## ordered BiSbS0.5Te2.5 (Cm), free-standing 2D crystal, 2-layer stack
PBE0@PBE results
calculated Eg: 1.32 eV

## La4SbSe2S (Imma)
DFT-r2SCAN results
lattice parameter a: 8.715 angstrom
unit-cell parameter b: 8.762 angstrom
unit-cell edge length c: 12.36 angstrom

## Nb2MoZn (P4/mmm)
DFT (LDA) results
near-Fermi-level density of states (DOS, window half-width ≈ 0.4 eV): 0.597 states/eV per atom

## ordered W0.25Mo0.75S1.5Te0.5 (P3m1), substitutional Fe impurity at the Mo site (site 3 of 3), 16.7% Fe substitution
LDA+U results
calculated energy gap between occupied and unoccupied states: 0.000 eV

## AlW4Ta5 (P4/mmm)
DFT-HSE06 results
calculated Eg: 0.00 eV

## Y8GeSe3S3 (R-3m), neutral Y vacancy defect (5-fold site), 30-atom cell, chemical potentials of the pure elements
r²SCAN+D3(BJ)-ATM+SOC results
remark: doubtful: it includes the strain energy of another functional's geometry
energy of formation: 2.48 eV

## Cu2MgSiS2TeSe (Cm)
DFT-PBEsol results
volume: 21.0 Å³/atom

## GaZn2AuSr (Fmm2)
DFT-PBEsol results
near-Fermi-level density of states (DOS, window half-width ≈ 0.4 eV): 0.462 states/eV per atom

## Fe3Ni3Pd2 (Cmmm)
WC results
near-Fermi-level density of states (DOS, window half-width ≈ 0.4 eV): 0.815 states/eV per atom
spin polarisation of the electronic states near the Fermi level: -57.64 %
maximum atom-resolved spin moment: 2.912 μ_B

## CuAu-type copper indium sulfide, substitutional Ge impurity at the S site, 1 of 16 replaced
DFT-r2SCAN results
lattice parameter a: 3.934 angstrom
unit-cell edge length c: 5.546 angstrom
mean dopant-site bond length (CN = 4): 2.518 angstrom
relative change in volume per atom: 1.145 %

## digallium pentatelluride (C2/m), neutral Ga vacancy defect, 35-site supercell, μ_Te at the Te-rich limit
r²SCAN+D3(BJ)-ATM results
energy of formation: 1.52 eV

## ZnN6 (C2), substitutional Si impurity at the N site (site 6 of 8), 1 of 48 replaced
N12 results
net spin magnetic moment per cell: 1.002 μ_B
maximum atom-resolved spin moment: 0.373 μ_B

## SrSc2TiO6 (Pmn21), neutral H interstitial, 40-atom cell
GW (G₀W₀@r²SCAN) results
calculated widest gap in the density of states around EF: 3.258 eV
calculated energy gap between occupied and unoccupied states: 1.866 eV

## LaCa2N2 (11-20) surface (R-3m), thickness t = 7.4 Å
DFT-r2SCAN results
average nearest-neighbor distance ⟨dNN⟩: 2.270 angstrom
film thickness (nucleus to nucleus): 5.568 angstrom
shortest interatomic distance: 2.214 angstrom

## GaAl5As3Sb3 (P3m1), S substituting for As (next to 1 Al and 3 Ga), 1 in 12
DFT-HSE06 results
remark: doubtful: the k-mesh, or the interpolation on it, may be too coarse
net spin magnetic moment per cell: 0.500 μ_B
maximum atom-resolved spin moment: 0.036 μ_B

## Ta3HfC4 (Cmmm), neutral interstitial O, 32-atom cell, chemical potentials of the pure elements
optB88-vdW results
remark: doubtful: it includes the strain energy of another functional's geometry
energy of formation: 1.63 eV

## TiIr, (010) film, about 8 Å thick ({110} on the underlying tetragonal axes), with Co for the outermost Ir
MS-PBEl results
near-Fermi-level density of states (DOS, window half-width ≈ 0.2 eV): 1.062 states/eV per atom

## VIn2MgO6 (R3), neutral vanadium vacancy defect, supercell of 40 atoms
DFT-r2SCAN results
average outward movement of the atoms coordinating the defect site: 0.273 angstrom
greatest distance moved by any host atom: 0.360 angstrom

## YNi2Zn3 (P6/mmm), neutral Y-on-Ni antisite, 36-atom cell, from the pure elements
r²SCAN+rVV10 results
energy of formation: 1.96 eV

## Ti3Mo13 (Amm2)
DFT-r2SCAN results
lattice parameter a: 6.296 angstrom
unit-cell parameter b: 8.893 angstrom
unit-cell edge length c: 8.918 angstrom

## FeTi5N6 (010) surface (C2/m), thickness t = 13.4 Å
DFT-HSE06 results
remark: not the ground state; doubtful: it includes the strain energy of another functional's geometry
surface formation energy: 2.94 J/m^2

## InIrO4 (P2/c), neutral In vacancy defect, supercell of 24 atoms
DFT-HSE06 results
remark: doubtful: a missing or small moment may come from starting with too little spin, or none
near-Fermi-level density of states (DOS, window half-width ≈ 0.4 eV): 0.316 states/eV per atom

## Ca2BiF (P21/c), (001) surface, 6.9 Å film
HISS results
calculated Eg: 1.67 eV

## TiMoWO9 (P4mm)
DFT-r2SCAN results
spin polarisation of the electronic states near the Fermi level: -66.71 %
maximum atom-resolved spin moment: 0.640 μ_B

## Ni2FeMn (11-20) surface (R3m), thickness t = 3.7 Å
DFT-r2SCAN results
work function φ: 3.86 eV

## Pt7Ge (Fm-3m), neutral Ge-on-Pt antisite (next to 12 Pt), supercell of 32 atoms
DFT-r2SCAN results
near-Fermi-level density of states (DOS, window half-width ≈ 0.4 eV): 0.822 states/eV per atom

## Ru3Sc3BP2 (P-62m)
DFT-HSE06 results
remark: doubtful: it includes the strain energy of another functional's geometry
heat of formation: -1.26 eV atom⁻¹

## MoSi2-type AlAu2, substitutional Li impurity at the Al site, 1 of 9 replaced
DFT-PBEsol results
substitution energy E_sub: -0.36 eV

## InGaSTe (P-3m1)
rVV10 results
volume: 29.3 Å³/atom

## PtSn2S2Se4 (P3m1), substitutional P impurity at the S site (next to 3 Pt), 1 of 8 replaced
r²SCAN+rVV10 results
substitution energy E_sub: 0.83 eV

## Nb2HfC3 (10-10) surface (P-3m1), thickness t = 11.0 Å
DFT-PBEsol results
surface formation energy: 3.87 J/m^2

## TaNb2Co9 (P4/mmm), neutral Co-on-Ta antisite, 48-atom cell, from the pure elements
DFT-r2SCAN results
remark: doubtful
energy of formation: -0.47 eV